Computed values

a-In–Ga–Zn–O with cation ratio In:Ga:Zn = 2:1:1, O atom (of those within 4 Å) whose 1s level changes most at an O vacancy (charge +2) by r²SCAN with a full core hole (remark: such values missed their lab check; a learned potential made the glass; some sites aren't minima in HSE06; some sites include a lasting rearrangement of the glass) => 1σ scatter of the O K-edge XAS center-of-gravity shift over 34 sites 0.26 eV, first-moment (centroid) shift ΔE of the O K-edge absorption versus the same atom in the defect-free host, mean for the 4 sites coordinated to 2 In and 1 Ga -0.13 eV, O K-edge NEXAFS centroid shift from the defect-free reference at the same atom, averaged over 4 sites with 2 In, 1 Ga and 1 Zn nearest neighbors -0.09 eV, first-moment (centroid) shift ΔE of the O K-edge absorption versus the same atom in the defect-free host, mean for the 3 sites coordinated to 2 In and 2 Zn -0.09 eV, first-moment (centroid) shift ΔE of the O K-edge absorption versus the same atom in the defect-free host, mean for the 3 sites coordinated to 3 In and 1 Ga -0.30 eV, O K-edge NEXAFS centroid shift from the defect-free reference at the same atom, averaged over 6 sites with 1 In, 1 Ga and 1 Zn nearest neighbors 0.11 eV